Calculated properties

tetragonal Au8V (#139), (001) surface plane, 8.0 Å slab
functional: HSE06
remark: not the ground state
electron work function: 4.6 eV

monoclinic La2OsRhSi4 (#6)
functional: r2SCAN
N(E) within ~0.4 eV of EF: 0.363 states/eV per atom

cubic Ga3Mg (#221), point defect Si_Ga, substituted fraction x = 1/24
functional: PBEsol
N(E) within ~0.4 eV of EF: 0.393 states/eV per atom

monoclinic AsP5 (#8), isolated sheet, layer count 3
functional: HSE06+D3
⟨dNN⟩: 2.238 Å
vertical height h between the lowest and highest atoms: 13.73 Å
mean spacing of neighbouring layers: 5.349 Å

Hf4SnS10 (C2/m)
functional: r2SCAN+D3(BJ)
mean atomic volume: 22 A^3/atom

monoclinic HfPtSi (#11), (010) surface plane, 3.9 Å slab
functional: rev-vdW-DF2
remark: doubtful: it includes the strain energy of another functional's geometry
E_surf: 2.4 J m-2

Ca4Pd2Au (R-3m), (0001) surface, 8.1 Å film
functional: PBEsol
electron work function: 2.6 eV

orthorhombic HfOZr2 (#52), neutral point defect V_O, 32-atom simulation cell
functional: LDA
N(E) within ~0.4 eV of EF: 0.658 states/eV per atom

Mg3Y3IrCuZn (P3)
functional: r2SCAN
a: 7.580 Å
unit cell dimension c: 3.910 Å

fluorite-type In2Pt, point defect Mn_Pt, substituted fraction x = 1/8
functional: LAK
remark: doubtful: it includes the strain energy of another functional's geometry
substitution energy E_sub: 2.3 eV

triclinic CGe4 (#2), point defect As_Ge (site 4 of 4), substituted fraction x = 1/24
functional: r2SCAN
N(E) within ~0.4 eV of EF: 0.104 states/eV per atom

tetragonal CaFe2PSi (#107), (100) surface plane, 3.9 Å slab
functional: PBEsol
⟨dNN⟩: 2.356 Å
slab thickness between the outermost nuclei: 2.502 Å
minimum distance between any two atoms: 2.221 Å